Calculated properties

We ran PET-OMat-S+D3(BJ) (machine-learned potential) on Ca6As2Cl3Br3 [Pmmm] (biaxial ε∥ = -4.5%, (001) plane) and found that its energy relative to the unstrained cell is 43.47 meV/atom and its mean in-plane stress, positive in tension is -6.329 GPa. We ran EAM (force field) on intermetallic TaWCo6 [P4/mmm] (biaxial ε∥ = -0.8%, (001) plane) and found that its energy relative to the unstrained cell is 0.336 meV/atom and its mean in-plane stress, positive in tension is -0.594 GPa. We ran EAM (force field) on AgCuAl2 [P4mm] (+3% uniaxial strain along [100], other dimensions held) and found that its energy relative to the unstrained cell is 6.388 meV/atom and its uniaxial stress, positive in tension is 4.017 GPa. We ran PET-OMat-S (machine-learned potential) on NaAlSi (sodium aluminum silicide) [P4/nmm] (+2.25% (001) biaxial strain, out-of-plane dimension fixed) and found that its energy relative to the unstrained cell is 6.608 meV/atom and its mean in-plane stress, positive in tension is 2.158 GPa. We ran PBE on intermetallic NiCu4Zn5 [P4/mmm] (biaxial ε∥ = +1.6%, (001) plane) (remark: doubtful) and found that its energy relative to the unstrained cell is 1.426 meV/atom. When HfWO5 (hafnium tungsten oxide) [Pm] (+3% (100) biaxial strain, out-of-plane dimension fixed) is calculated with PBE (remark: doubtful), the energy relative to the unstrained cell is 24.42 meV/atom. We ran LDA on InGaAsSb [Pmm2] (biaxial ε∥ = +0.75%, (010) plane) and found that its energy relative to the unstrained cell is 1.112 meV/atom and its mean in-plane stress, positive in tension is 0.844 GPa. When AuSbV2O7 [C2] (+3% (001) biaxial strain, out-of-plane dimension fixed) is calculated with PBEsol, the energy relative to the unstrained cell is 4.900 meV/atom and the mean in-plane stress, positive in tension is 2.016 GPa. When stishovite (SiO2) [P42/mnm] (+1.5% uniaxial strain parallel to [110]) is calculated with BKS (force field), the energy relative to the unstrained cell is 3.202 meV/atom and the uniaxial stress, positive in tension is 8.789 GPa. When Ti2RuIrO8 [Cmm2] (-2% uniaxial strain along [010]) is calculated with SevenNet-0 (machine-learned potential), the energy relative to the unstrained cell is 3.700 meV/atom and the uniaxial stress, positive in tension is -5.354 GPa. We ran PBEsol on KNiPS4 [P42/mnm] (biaxial ε∥ = +2%, (001) plane) and found that its energy relative to the unstrained cell is 3.529 meV/atom and its mean in-plane stress, positive in tension is 1.148 GPa. When Ba3ZrTi2O9 [P4/mmm] (+0.5% biaxial strain in the (001) plane) is calculated with PET-MAD-S 1.6 (machine-learned potential), the energy relative to the unstrained cell is 0.698 meV/atom and the mean in-plane stress, positive in tension is 1.641 GPa. We ran MACE-MPA-0 (machine-learned potential) on an ultrathin sheet of Mo3S4Te2 (uniaxial Δa/a0 = -0.8%, with a the shortest lattice vector) and found that its energy relative to the unstrained cell is 0.684 meV/atom and its uniaxial stress, positive in tension is -0.883 N/m. We ran r²SCAN+D3(BJ)-ATM on Ti6AlSiC4 [P-6m2] (biaxial ε∥ = +1%, (0001) plane) and found that its energy relative to the unstrained cell is 3.117 meV/atom and its mean in-plane stress, positive in tension is 4.141 GPa. We ran MACE-MPA-0 (machine-learned potential) on fluorite-type SrF2 (+1.5% (001) biaxial strain, out-of-plane dimension fixed) and found that its energy relative to the unstrained cell is 3.571 meV/atom and its mean in-plane stress, positive in tension is 2.171 GPa. When WC (tungsten carbide) [P63mc] (biaxial ε∥ = +1.2%, (0001) plane) is calculated with MACE-MPA-0 (machine-learned potential), the energy relative to the unstrained cell is 6.061 meV/atom and the mean in-plane stress, positive in tension is 6.531 GPa.